Computed values

According to rSCAN, cubic BiNbRu (space group F4̄3m) has a mean electron mass of 0.32 m_e.
At the PBEsol+D3(BJ) level, monoclinic Mg₂S₂SeTeZn₂ (space group Pm) shows a mean electron mass of 0.19 m_e.